When a free-standing 4.01 nm thick (110) film of RuAl (Pm-3m) (19 atomic layers) is calculated with r2SCAN (remark: not checked against measurements), the energy ΔE above the bulk crystalline phase (T = 0 K) is 0.101 eV/atom and the excess energy normalized by the nominal surface area at 0 K is 2.45 J m-2.

We ran ωB97M-V//r2SCAN+rVV10 on octafluorocyclobutane adsorbed on fluorinated wurtzite ZnO(10-10), with 11.9 F per nm² (molecular adsorption, coverage 0.75 nm⁻²) (remark: not checked against measurements; the surface is metastable, as it has a lower form) and found that its adsorption energy, defined as E(adsorbate/surface) − E(surface) − E(free adsorbate) is -0.52 eV.

We ran HSE06 on a nickel substitutional on aluminum in rhombohedral LaAlO3 (#167) (ground-state structure at each charge state q) (remark: rough, as the host's stress is far from linear; not checked against measurements) and found that its pressure coefficient of ε(0/-1) − EV is 33 meV/GPa and its pressure coefficient of the (0/-1) transition level relative to the conduction band, as depth below the CBM is -42 meV/GPa.

We ran HSE06 on r2SCAN geometries on a Zn atom (bonded to 5 O at 1.98 to 2.21 Å) in a-In–Ga–Zn–O with cation ratio In:Ga:Zn = 5:1:6 (sample 5, generated by quenching, no defect introduced) (remark: such values missed their lab check; a learned potential made the glass) and found that its ⁶⁷Zn quadrupole coupling constant (C_Q) is -18.9 MHz.

When the recoil ejection of HfCl4 from the surface of initially clean a-HfO2 carrying 7.5 HCl per square nanometre (whole-group outward normal kick of HfCl4 (shared ligands counted), surface bonds 2 Hf-Cl + 2 Cl-Hf, Hf depth 2.09 Å below the highest atom, 1.19 nm² cell at 0 K) is calculated with HSE06 on r2SCAN geometries (remark: not checked against measurements; a learned potential made the glass), the ΔE for removal of neutral HfCl4 to infinity (all atoms frozen) is 4.24 eV.

We ran LAK on r2SCAN geometries on SiGe (F-43m) with Tl replacing 1.56% of the Si atoms (3.7×10²⁰ cm⁻³) (ordered alloy supercell, periodic charge-neutral doping, pristine r2SCAN lattice constants, SOC not included) (remark: the same calculation in HSE06 missed its lab check) and found that its computed ΔEg on doping (host-like band edges) is -0.157 eV.

We ran HSE06 on a platinum substitutional on zirconium in monoclinic ZrO2 (charge -1, spin 1/2, about C1 symmetry, nucleus: O with 1 Pt at 2.15 Å and 3 Zr at 2.16 to 2.39 Å, 2.15 Å from the atom with the most spin) (remark: this charge is never the stable one) and found that its principal component of A(¹⁷O) with the smallest absolute value is -8.17 MHz, its ¹⁷O A-tensor eigenvalue of intermediate magnitude is -8.30 MHz, its oxygen-17 hyperfine interaction tensor eigenvalue farthest from zero is -14.6 MHz and its core spin-polarisation contribution to A_iso(¹⁷O) is 1.10 MHz.

We ran HISS on a nickel substitutional on tin in cassiterite (SnO2) (spin magnetic moments of 1 and 0 μB in charge states +1 and 0, respectively) (remark: such values missed their lab check) and found that its reorganisation energy λ for q = +1, starting at the q = 0 equilibrium geometry is 1.16 eV, its Huang–Rhys factor in charge state +1, starting from the geometry of charge state 0 is 35, its effective vibrational quantum ħΩ at charge +1 along the generalized coordinate Q between charge states +1 and 0 is 28 meV, its reorganisation energy λ for q = 0, starting at the q = +1 equilibrium geometry is 1.20 eV, its Huang–Rhys factor in charge state 0, starting from the geometry of charge state +1 is 33 and its effective vibrational quantum ħΩ at charge 0 along the generalized coordinate Q between charge states +1 and 0 is 32 meV.

When F on O's site in ZrSiO4 (I41/amd) (net spin 1 μB at charge 0 and 0 μB at charge -1, in a metastable form at charge 0) is calculated with HISS (remark: one charge is never the lowest (negative U); this method missed its lab check), the E(0/1-) - E_VBM is 5.46 eV and the E_CBM - E(0/1-) is 1.96 eV.

When an ordered monolayer of the carboxylic acid C13H23F3O2 (R-COOH → RCOO* + ½ H2, R = 12,12,12-trifluorododecyl) on pristine Pt(111) (4.28 molecules/nm², 2 per cell) is calculated with rev-vdW-DF2 (remark: this kind of calculation missed its lab check; such changes were mostly too negative), the work function difference (coated minus uncoated) is -0.63 eV.

When the etch step (*O)2Si(OH)2 + H2O(g) → (*O)Si(OH)3 + *OH (H2O breaking the Si-O back bond; once the site has reacted with 1 H2O) on (101) face of α-cristobalite SiO2 carrying 4.9 NH2 per nm² (1.63 nm² surface cell) is calculated with r2SCAN+rVV10 (remark: the surface is metastable, as it has a lower form; charges from the smooth valence density), the Bader charge of the reacting Si atom at the transition state is 3.23 e and the Bader charge of the reacting H atom at the transition state is 0.67 e.

We ran r2SCAN molecular dynamics on the recoil ejection of SiF from the surface of F-modified H-Si(110) (originally one H on each top Si, 7.2 F/nm² in place of H) (8.874 eV of recoil energy imparted along the outward normal to the entire SiF moiety, attached via 3 Si–Si bonds with its Si lying 1.33 Å beneath the topmost atom, 1.25 nm² simulation cell, 0 K, single run) and found that its backward pull on the SiF unit 115.29 fs into the trajectory is 0.41 eV/Å and its backward pull on the SiF unit 155.79 fs into the trajectory is 0.08 eV/Å.

We ran r2SCAN on a Zn atom (with a share of the trapped electrons; neighbours O at 1.98, 2.06 and 2.15 Å; nearest metal Zn at 2.44 Å; 1.75 Å from the defect) at an O vacancy with one H 3.7 Å away (charge -1; as H on metal; the missing O was bonded to 4 Zn; the metals nearest to the vacant site are Zn at 1.3 Å, Zn at 1.7 Å, Zn at 1.7 Å, Zn at 2.8 Å and In at 3.3 Å) in a-In-Zn-O (cation ratio In:Zn = 1:3) (remark: such values missed their lab check; a learned potential made the glass; it may ionize in a larger cell; metals trap two of the electrons, and in HSE06 such forms are almost never as stable as charge +1; includes a lasting rearrangement of the glass) and found that its ⁶⁷Zn quadrupole coupling constant (C_Q) is -21.5 MHz and its quadrupolar asymmetry is 0.40.

When a Ga atom (bonded to 4 O; 1.98 Å from the defect) at an O vacancy (charge 0; the missing O was bonded to 2 Ga and 1 Zn; nearest metals Ga at 1.4 Å, Zn at 1.8 Å, Ga at 2.0 Å, Zn at 3.1 Å and Zn at 3.2 Å) in amorphous Ga-Zn oxide (Ga:Zn = 1:1) is calculated with r2SCAN (remark: not checked against measurements; a learned potential made the glass; with the core hole its sign may differ), the initial-state Ga 1s binding energy relative to the average for gallium in the defect-free film is 0.18 eV and the initial-state Ga 1s core-level shift (CLS) from the same atom's binding energy in the pristine structure is 0.53 eV.

When a zinc substitutional on aluminum in AlAs (charge -1, atom: Al with 4 As at 2.43 to 2.47 Å, 4.0 Å from the defect) is calculated with r2SCAN ΔSCF (remark: such values missed their lab check, which had only other elements; one k-point can split like atoms by about 0.3 eV), the Al 2p core-level binding energy shift from the defect-free crystal is -0.37 eV, the initial-state Al 2p binding-energy shift with respect to the pristine crystal is -0.37 eV and the final-state relaxation contribution to the Al 2p BE shift from the perfect-lattice value is 0.00 eV.

When a titanium substitutional on gallium next to a zinc substitutional on gallium in monoclinic Ga2O3 (charge +1, spin 1/2, on the Ga site with 4 O at a mean 1.84 Å and the Ga site with 6 O at a mean 2.00 Å, about C1 symmetry, nucleus: Zn with 4 O at 1.90 to 1.99 Å, part of the defect, 1.99 Å from the atom with the most spin) is calculated with DD-PBE0 on HSE06 geometries (remark: the isotropic part lacks core polarization), the a_iso(⁶⁷Zn) is -10.5 MHz and the ⁶⁷Zn anisotropic hyperfine constant b (A∥ = a + 2b) is -1.13 MHz.

When an O atom (bonded to 1 Ga and 3 Zn; 3.86 Å from the defect) at an O vacancy (charge +2; the missing O was bonded to 3 Ga; nearest metals Ga at 2.5 Å, Ga at 3.3 Å, Zn at 3.3 Å, Zn at 3.4 Å and Ga at 3.5 Å) in a-Ga-Zn-O (cation ratio Ga:Zn = 2:1) is calculated with r2SCAN (remark: such values missed their lab check; a learned potential made the glass; includes a lasting rearrangement of the glass; the sign means little, as η is near 1), the ¹⁷O quadrupole coupling constant (C_Q) is 0.66 MHz and the quadrupolar asymmetry is 1.

We ran HSE06 on r2SCAN geometries on an In atom (bonded to 6 O at 2.11 to 2.39 Å) in amorphous In-Ga-Zn oxide (In:Ga:Zn = 1:1:2) (defect-free, quenched sample 7) (remark: such values missed their lab check, which had only other elements; a learned potential made the glass) and found that its quadrupole coupling constant C_Q of ¹¹⁵In is -136 MHz.

We ran RPBE ΔSCF on r2SCAN+rVV10 geometries on a surface N atom (bonded to 5 Ti, and to Ni of the adsorbate; 0.1 Å below the adsorbate-free surface's top heavy atom) beside reacted NiCp2 (split into C5H5Ni (on N) and C5H5 (on Ti)) on clean TiN(100) surface (coverage = 0.86/nm2) (remark: its lab check passed, but had no case like this; other products may be lower) and found that its EB(N 1s) (EF = 0, calibrated to one experimental line) is 397.46 eV and its N 1s relative binding energy (substrate line set to zero) is 0.24 eV.

When an O atom (bonded to 2 Ga and 1 Zn; 3.64 Å from the defect) at interstitial H (charge -1; as a hydroxyl; nearest metals Zn at 2.5 Å, Zn at 2.5 Å, Zn at 2.6 Å, Zn at 2.6 Å and Zn at 2.9 Å) in amorphous Ga-Zn oxide (Ga:Zn = 1:5) is calculated with r2SCAN (remark: not checked against measurements; a learned potential made the glass; it may ionize in a larger cell; metals trap two of the electrons, and in HSE06 such forms are almost never as stable as charge +1; includes a lasting rearrangement of the glass; without the cell's charged background, about 0.2 eV higher per unit of positive charge; with the core hole its sign may differ), the initial-state O 1s binding energy relative to the average for oxygen in the defect-free film is 0.04 eV and the initial-state O 1s core-level shift (CLS) from the same atom's binding energy in the pristine structure is 0.03 eV.

We ran LAK on r2SCAN geometries on an O atom (bonded to 1 In and 2 Zn; 3.52 Å from the defect) at an O vacancy (charge 0; the missing O was bonded to 1 In and 2 Zn; nearest metals In at 1.2 Å, Zn at 1.8 Å, Zn at 1.8 Å, In at 3.4 Å and Zn at 3.5 Å) in amorphous In-Zn oxide (In:Zn = 1:1) (remark: such values missed their lab check; a learned potential made the glass) and found that its ¹⁷O quadrupole coupling constant (C_Q) is 3.57 MHz.

We ran r2SCAN+rVV10 on the nonpolar Pbcn phase of Hf0.5Zr0.5O2 with 3.12% cation-site Y and 1.56% anion-site H substitution (no applied stress, one SQS realization with cell contents Zr16Hf15YO63H) (remark: not checked against measurements) and found that its shortest cell edge in the pseudocubic setting is 4.982 Å, its bpc (apc ≤ bpc ≤ cpc) is 5.196 Å and its largest pseudocubic lattice parameter is 5.657 Å.

We ran r2SCAN+rVV10 on antipolar o-HfO2 (Pbca) with 6.25% La cation substitution compensated by 1.56% vacancies on the O sublattice (epitaxially strained to the (111) plane of the polar phase at +2% biaxial strain, in its own lowest-energy orientation, single Hf30La2O63 SQS) and found that its mean atomic charge of La from Bader analysis is 2.16 e, its mean atomic charge of Hf from Bader analysis is 2.73 e and its mean atomic charge of O from Bader analysis is -1.37 e.

We ran r2SCAN on an iron substitutional on gallium next to a silicon substitutional on gallium in GaN (charge 0, C1 symmetry, local vibrational mode: the 5th highest of 8, mostly of atoms other than the defect's Si, in a phonon gap) (remark: its lab check passed, but had no case like this) and found that its harmonic frequency ω is 478 cm-1, its harmonic LVM frequency ω with ³⁰Si instead of ²⁸Si as the defect Si atom is 477 cm-1 and its harmonic vibrational frequency with one ¹⁴N atom 1.74 Å from the defect's Si replaced by ¹⁵N is 469 cm-1.